Calculated properties

compound, system, method, remark, result
Co(CO)(NO)* → Co(NO)* + CO* on Co/Si-terminated CoSi2(110), -, harmonic transition-state theory on rev-vdW-DF2, this method missed its lab check on barriers; the surface itself rearranges; the saddle is mainly another motion than the bond's breaking, "log10 of the forward rate constant in s⁻¹ (200 °C) 11.1; log10 of the forward rate constant in s⁻¹ (300 °C) 11.3; log10 of the forward rate constant in s⁻¹ (400 °C) 11.4; log10 of the backward rate constant in s⁻¹ (300 °C, per site at unit coverages) 5.7"
the reaction iPr-amd* → CH3CH(CH2)NC(CH3)NCH(CH3)CH3* + H* on Al/Ni-terminated NiAl(110), "iPr-amd: N,N'-diisopropylacetamidinate", harmonic transition-state theory on r2SCAN+rVV10//rev-vdW-DF2, the same calculation in rev-vdW-DF2 missed its lab check on barriers, "log10 of the forward rate constant in s⁻¹ (200 °C) 1.6; log10 of the forward rate constant in s⁻¹ (300 °C) 3.5; log10 of the forward rate constant in s⁻¹ (400 °C) 4.8; log10 of the backward rate constant in s⁻¹ (300 °C, per site at unit coverages) 4.9"
"loss of one H atom from adsorbed CH3OH to the Ru(10-11) surface, leaving CH3O* and H*", -, harmonic transition-state theory on optB88-vdW//rev-vdW-DF2, the same calculation in rev-vdW-DF2 missed its lab check on barriers, "log10 of the forward rate constant in s⁻¹ (200 °C) 8.7; log10 of the forward rate constant in s⁻¹ (300 °C) 9.4; log10 of the forward rate constant in s⁻¹ (400 °C) 9.9; log10 of the backward rate constant in s⁻¹ (300 °C, per site at unit coverages) 1.4; log10 of the reaction probability per collision from the gas (300 °C) -0.1"
"surface reaction H2O_ads → OH_ads + H_ads on NiSi(111), Ni/Si termination", -, harmonic transition-state theory on RPBE//rev-vdW-DF2, -, "log10 of the forward rate constant in s⁻¹ (200 °C) 10.2; log10 of the forward rate constant in s⁻¹ (300 °C) 10.5; log10 of the forward rate constant in s⁻¹ (400 °C) 10.8; log10 of the backward rate constant in s⁻¹ (300 °C, per site at unit coverages) -2.6; log10 of the reaction probability per collision from the gas (300 °C) -3.7"